Simulation summary

Compound, Space group, Case, Theory, Remark, Substitution energy E_sub [eV]
beta′-Mg9Si5, -, "point defect Sb_Mg (11-fold site), 1 in 18", MS-PBEl, doubtful: it includes the strain energy of another functional's geometry, 1.36
HfZr2Se2Te4, "P1, #1", "point defect As_Te (site 1 of 4), 1 in 16", rVV10, -, 0.60
rhombohedral lanthanum gallate, "R-3c, #167", "point defect Y_La, 1 in 6", hybrid DFT (HSE06), -, 0.23
Cd3HgZn2Te6, Pm, "Sb substituting for Te (next to 1 Cd and 3 Zn), 1 in 12", DFT (r2SCAN), -, 1.61